Formula, Case, Method, Remark, Result
amorphous form of InGaZnO₄, "O atom (bonded to 1 In, 1 Ga and 1 Zn; 2.65 Å from the defect) at an O vacancy holding two H (charge 0; as two H on metals; the missing O was bonded to 2 Ga and 1 Zn; nearest metals Ga at 1.9 Å, Zn at 2.1 Å, Ga at 2.5 Å, Ga at 3.1 Å and Zn at 3.4 Å)", HSE06 on r²SCAN geometries, such values missed their lab check; a learned potential made the glass, quadrupole coupling C_Q of ¹⁷O 5.11 MHz
"amorphous multicomponent oxide with In, Ga and Zn cations in a mole ratio of 2:1:1", "O atom (bonded to 3 Ga; 2.74 Å from the defect) at an O vacancy holding two H (charge 0; as two H on metals; the missing O was bonded to 2 Ga and 1 Zn; nearest metals Ga at 1.9 Å, Zn at 1.9 Å, Ga at 2.2 Å, Ga at 2.8 Å and In at 3.6 Å)", DFT (r2SCAN), such values missed their lab check; a learned potential made the glass; includes a lasting rearrangement of the glass, quadrupole coupling C_Q of ¹⁷O 5.15 MHz; field-gradient asymmetry η 0.23
"amorphous multicomponent oxide with In, Ga and Zn cations in a mole ratio of 4:2:3", "O atom (bonded to 2 In and 1 Zn; to 3 In without the defect; 1.58 Å from the defect) at interstitial H (charge -1; as a hydroxyl; nearest metals In at 2.6 Å, In at 2.7 Å, In at 2.8 Å, In at 2.8 Å and Zn at 3.1 Å)", LAK on r²SCAN geometries, "such values missed their lab check; a learned potential made the glass; it may ionize in a larger cell; metals trap two of the electrons, and in HSE06 such forms are almost never as stable as charge +1; includes a lasting rearrangement of the glass", quadrupole coupling C_Q of ¹⁷O 2.80 MHz
"amorphous multicomponent oxide with In, Ga and Zn cations in a mole ratio of 1:1:2", "O atom (bonded to 2 In and 1 Ga at 1.85 to 2.20 Å), quenched sample no. 4, free of defects", HSE06 on r²SCAN geometries, such values missed their lab check; a learned potential made the glass, quadrupole coupling C_Q of ¹⁷O 5.21 MHz
"amorphous multicomponent oxide with In, Ga and Zn cations in a mole ratio of 5:1:3", "O atom (bonded to 4 In; 3.39 Å from the defect) at interstitial H (charge +1; as a hydroxyl; nearest metals Zn at 2.4 Å, In at 2.7 Å, Ga at 2.8 Å, In at 2.8 Å and Zn at 3.0 Å)", LAK on r²SCAN geometries, "such values missed their lab check; a learned potential made the glass; the sign means little, as η is near 1", quadrupole coupling C_Q of ¹⁷O -2.44 MHz
amorphous In-Ga-Zn oxide (In:Ga:Zn = 1:3:6), "O atom (bonded to 1 In and 2 Zn; to 1 In and 3 Zn without the defect; 3.48 Å from the defect) at an O vacancy holding two H (charge +2; as one H on metal and a hydroxyl; the missing O was bonded to 1 In, 1 Ga and 2 Zn; nearest metals Ga at 1.9 Å, Zn at 2.0 Å, Zn at 2.2 Å, In at 3.1 Å and Ga at 3.5 Å)", LAK on r²SCAN geometries, "such values missed their lab check; a learned potential made the glass; the sign means little, as η is near 1", quadrupole coupling C_Q of ¹⁷O -4.48 MHz
"amorphous multicomponent oxide with In, Ga and Zn cations in a mole ratio of 2:1:2", "O atom (bonded to 1 Ga and 3 Zn at 1.80 to 2.06 Å), quenched sample no. 1, free of defects", LAK on r²SCAN geometries, "such values missed their lab check; a learned potential made the glass; the sign means little, as η is near 1", quadrupole coupling C_Q of ¹⁷O 2.55 MHz
non-crystalline In-Zn oxide of metal composition In:Zn = 5:1, "O atom (bonded to 2 In and 1 Zn at 1.91 to 2.10 Å), quenched sample no. 1, free of defects", HSE06 on r²SCAN geometries, such values missed their lab check; a learned potential made the glass, quadrupole coupling C_Q of ¹⁷O 4.40 MHz
"amorphous multicomponent oxide with In, Ga and Zn cations in a mole ratio of 1:2:1", "O atom (bonded to 3 In and 1 Zn; 3.38 Å from the defect) at an O vacancy holding one H (charge -1; as H on metal; the missing O was bonded to 3 Ga; nearest metals In at 1.6 Å, Zn at 1.7 Å, In at 2.6 Å, Ga at 2.7 Å and Zn at 3.9 Å)", LAK on r²SCAN geometries, "such values missed their lab check; a learned potential made the glass; metals trap two of the electrons, and in HSE06 such forms are almost never as stable as charge +1", quadrupole coupling C_Q of ¹⁷O -2.23 MHz
non-crystalline In-Ga oxide of metal composition In:Ga = 3:1, "O atom (bonded to 4 In at 2.13 to 2.27 Å), quenched sample no. 4, free of defects", LAK on r²SCAN geometries, such values missed their lab check; a learned potential made the glass, quadrupole coupling C_Q of ¹⁷O -0.79 MHz
"amorphous multicomponent oxide with In, Ga and Zn cations in a mole ratio of 1:1:4", "O atom (bonded to 1 In and 3 Zn at 1.95 to 2.23 Å), quenched sample no. 3, free of defects", HSE06 on r²SCAN geometries, such values missed their lab check; a learned potential made the glass, quadrupole coupling C_Q of ¹⁷O -2.21 MHz
amorphous In-Ga-Zn oxide (In:Ga:Zn = 1:4:1), "O atom (bonded to 1 In and 2 Ga; 3.21 Å from the defect) at an O vacancy (charge 0; the missing O was bonded to 1 In and 2 Ga; nearest metals Ga at 1.3 Å, Ga at 1.7 Å, In at 2.5 Å, Ga at 3.1 Å and Ga at 3.4 Å)", DFT (r2SCAN), such values missed their lab check; a learned potential made the glass, quadrupole coupling C_Q of ¹⁷O 5.37 MHz; field-gradient asymmetry η 0.14